DFT results

Q: What does MACE-MPA-0 (machine-learned potential) give for S substituting for P in BaSrPd2P2 (P-3m1) (1 in 8)?
A: The substitution energy is -1.03 eV.

Task: estimate the HSE result for aluminum incorporated on the germanium sublattice in monoclinic TiGeN₂O (Cc) (1-in-6 replacement).
Answer: substitution energy -0.82 eV

Task: estimate the BEEF-vdW result for indium incorporated on the cadmium sublattice (next to 2 Se and 2 Te) in orthorhombic MgCd₂SeTe₂ (Imm2) (1-in-10 replacement) (remark: doubtful: it includes the strain energy of another functional's geometry).
Answer: substitution energy 0.82 eV

Q: What does PET-OMat-S (machine-learned potential) give for indium incorporated on the cadmium sublattice in orthorhombic magnesium cadmium zinc telluride Mg₂CdZnTe₄ (Amm2) (1-in-4 replacement)?
A: The substitution energy is 0.63 eV.

Q: What does r²SCAN give for tin incorporated on the bismuth sublattice in rhombohedral strontium lutetium bismuth oxide Sr₂LuBiO₆ (R-3) (1-in-4 replacement)?
A: The substitution energy is -0.93 eV.

Q: What does GGA-PBEsol give for Si substituting for Ge (next to 1 Ni, 3 Ru and 5 Ti) in Ti2RuNiGe2 (Pmn21) (1 in 8)?
A: The substitution energy is -0.74 eV.

Q: What does r²SCAN+rVV10 give for cadmium incorporated on the aluminum sublattice in monoclinic scandium indium aluminum nitride ScInAl₂N₄ (C2/m) (1-in-8 replacement) (remark: doubtful: it includes the strain energy of another functional's geometry)?
A: The substitution energy is 5.49 eV.

Q: What does PET-OMat-S (machine-learned potential) give for iridium incorporated on the chromium sublattice in C15 NbCr₂ (1-in-16 replacement)?
A: The substitution energy is -0.68 eV.

Task: estimate the LDA result for gallium incorporated on the titanium sublattice in orthorhombic calcium titanium oxide CaTi₂O₄ (Cmcm) (1-in-12 replacement) (remark: doubtful: it includes the strain energy of another functional's geometry).
Answer: substitution energy 3.53 eV

Task: estimate the r²SCAN result for Zn substituting for Co (next to 4 Co and 4 Ir) in IrCo2Ga (F-43m) (1 in 16) (remark: doubtful: it includes the strain energy of another functional's geometry).
Answer: substitution energy -0.64 eV

Task: estimate the optB86b-vdW result for scandium incorporated on the titanium sublattice in NiAs-type titanium monoselenide (1-in-18 replacement) (remark: doubtful: it includes the strain energy of another functional's geometry).
Answer: substitution energy -0.79 eV

Task: estimate the PET-OMat-S (machine-learned potential) result for aluminum incorporated on the indium sublattice (4-fold site) in orthorhombic scandium indium sulfide ScIn₂S₄ (Imma) (1-in-8 replacement).
Answer: substitution energy -0.90 eV

Q: What does r²SCAN give for oxygen incorporated on the nitrogen sublattice in hexagonal V₄N₂PAs (P-6m2) (1-in-8 replacement)?
A: The substitution energy is -0.61 eV.

Q: What does GGA-PBEsol give for iron incorporated on the ruthenium sublattice in cubic ruthenium monohydride (RuH) (Fm-3m) (1-in-16 replacement)?
A: The substitution energy is -0.13 eV.

Q: What does r²SCAN give for carbon incorporated on the nitrogen sublattice (site 2 of 4) in monoclinic scandium gallium nitride Sc₇GaN₈ (C2/m) (1-in-24 replacement)?
A: The substitution energy is 4.11 eV.

Task: estimate the HSE result for nitrogen incorporated on the sulfur sublattice in orthorhombic lanthanum gold sulfide LaAuS₂ (Pnnm) (1-in-16 replacement) (remark: doubtful: it includes the strain energy of another functional's geometry).
Answer: substitution energy 3.88 eV